DFT results

r2SCAN gives an O atom (bonded to 2 In and 1 Ga; 3.82 Å from the defect) at an O vacancy holding two H (charge +2; as one H on metal and a hydroxyl; the missing O was bonded to 1 In, 1 Ga and 1 Zn; nearest metals Zn at 1.9 Å, In at 2.1 Å, Ga at 2.7 Å, Zn at 3.4 Å and Zn at 3.4 Å) in amorphous InGaZnO4 of low density (5.53 g/cm³) (remark: such values missed their lab check; a learned potential made the glass) an oxygen-17 quadrupolar coupling C_Q of 3.71 MHz and an asymmetry parameter η of the electric field gradient tensor of 0.50.